According to PBEsol, NbIr₃ (P6₃/mmc, no. 194) has a calculated electronic band gap of 0.00 eV.
According to GW (G0W0@HSE06), In3AlAs2Sb2 (Pmm2) has a calculated electronic band gap of 0.65 eV.
According to HSE06+D3(BJ), Sb₂Se₂Te (R3̄m, no. 166) (-3% uniaxial strain along [11-20]) (remark: doubtful: the k-points may have missed a band edge, or a crossing of bands) has a calculated electronic band gap of 0.39 eV.
According to optB88-vdW, SiBiSe3 (P-31m) has a calculated electronic band gap of 0.71 eV.
According to HSE06, AgHg₂Ga (R3m, no. 160) has a calculated electronic band gap of 0.00 eV.
At the HSEsol level, Pb₂TeCl₂ (P3̄m1, no. 164) shows a calculated electronic band gap of 1.97 eV.
According to LDA, Ca₃Sb₂ (P3̄m1, no. 164) has a calculated electronic band gap of 0.25 eV.
At the HISS level, PbMgC₂O₆ (R3̄, no. 148) (on the lattice of BaMgC2O6) shows a calculated electronic band gap of 6.30 eV.
At the HSE06 level, Al₆WO₁₂ (R3̄, no. 148) shows a calculated electronic band gap of 4.61 eV.
According to OFR2, Ni₃Zn (Pm3̄m, no. 221) has a calculated electronic band gap of 0.00 eV.
At the PBEsol level, Hg2Zn3S2Te3 (R3m) (on the lattice of Cd2Zn3S2Te3) shows a calculated electronic band gap of 0.00 eV.
According to r2SCAN+SOC, HfSn₂Te₆ (P3̄m1, no. 164) has a calculated electronic band gap of 0.00 eV.
According to optB88-vdW, InVO₄ (Cmcm, no. 63) has a calculated electronic band gap of 3.07 eV.
According to HSE06, Sn2ZrF8 (C2/m) (+1.2% biaxial strain in the (001) plane) has a calculated electronic band gap of 5.05 eV.
According to r2SCAN, ordered Mg₀.₅Cd₀.₅GeAs₂ (I4̄, no. 82) (at 2 GPa) has a calculated electronic band gap of 0.91 eV.
According to r2SCAN, YScAu (I4mm, no. 107) has a calculated electronic band gap of 0.00 eV.
At the revPBE0 level, KBa₂AsO₅ (Immm, no. 71) shows a calculated electronic band gap of 4.57 eV.
At the HISS+SOC level, TiPtS₃Se (P3m1, no. 156) (-0.8% biaxial strain in the (0001) plane) shows a calculated electronic band gap of 0.79 eV.
At the HSE06 level, CaMg₂As₂ (P3̄m1, no. 164) shows a calculated electronic band gap of 1.93 eV.
At the PBEsol level, Ti3Au (I4/mmm) shows a calculated electronic band gap of 0.00 eV. Experiment gives Ti3Au (A15, Pm-3n) a band gap of 0 eV (a metal, no gap).
At the HSE12s level, Au3Si (P63/mmc) shows a calculated electronic band gap of 0.00 eV.
According to PBEsol+SOC, ScS₂ (C2/m, no. 12) has a calculated electronic band gap of 1.29 eV.
According to HSE06, K₃H₂F (Immm, no. 71) (at 1.5 GPa) has a calculated electronic band gap of 4.99 eV.
According to HSE12, chalcopyrite MgSiP₂ (I4̄2d, no. 122) has a calculated electronic band gap of 2.24 eV. Experiment gives it a band gap of 2.03 eV (chalcopyrite).